Simulation summary

Task: estimate the r²SCAN+SOC result for SrPd<sub>2</sub>Zn (C2/m).
Answer: density of states within about 0.4 eV of the Fermi level 0.327 states/eV per atom

Q: What does HSE06 give for Sn<sub>2</sub>Ge<sub>3</sub> (C2)?
A: The density of states within about 0.4 eV of the Fermi level is 0.024 states/eV per atom.

Task: estimate the HSE06 result for the Ga<sub>2</sub>SiSe (110) surface (I-42d) (6.0 Å slab).
Answer: computed band gap 0.8 eV

Task: estimate the HSE06+D3(BJ) result for a 2D sheet of Zr2SSeTe2 (#6) (N = 3 layers) (remark: doubtful).
Answer: computed band gap 0.3 eV